We ran r²SCAN on tetragonal rubidium niobate (P4mm) and found that its specific heat c_v at 298 K is 0.441 J/g·K.
When orthorhombic Ga1 O3 V1 (Cmcm) is calculated with r2SCAN+U, the specific heat c_v at 298 K is 0.537 J/g·K.
When monoclinic Cl7 Dy2 K1 (P21/c) is calculated with r2SCAN+rVV10, the specific heat c_v at 298 K is 0.385 J/g·K.
We ran r²SCAN on monoclinic Ba1 O8 Pt1 S2 (C2/m) and found that its specific heat c_v at 298 K is 0.378 J/g·K.
When CsCl-type rubidium chloride is calculated with r2SCAN+rVV10, the specific heat c_v at 298 K is 0.404 J/g·K.
When monoclinic Sc1 Se2 (C2/m) is calculated with r²SCAN, the specific heat c_v at 298 K is 0.349 J/g·K.
We ran r²SCAN on cubic Lu2 Mg1 S4 (Fd-3m) and found that its specific heat c_v at 298 K is 0.317 J/g·K.
When monoclinic Ca1 F4 Mg1 (C2/c) is calculated with r²SCAN, the specific heat c_v at 298 K is 0.895 J/g·K.
We ran r²SCAN on monoclinic Ba2 Cu2 O3 (C2/m) and found that its specific heat c_v at 298 K is 0.338 J/g·K.
When tetragonal Li1 N1 Sr1 (P42/mmc) is calculated with r²SCAN, the specific heat c_v at 298 K is 0.572 J/g·K.
We ran r²SCAN on rhombohedral Al1 As1 Se1 Zn1 (R3m) and found that its specific heat c_v at 298 K is 0.370 J/g·K.
We ran r²SCAN on orthorhombic La1 S3 Sc1 (Pnma) and found that its specific heat c_v at 298 K is 0.409 J/g·K.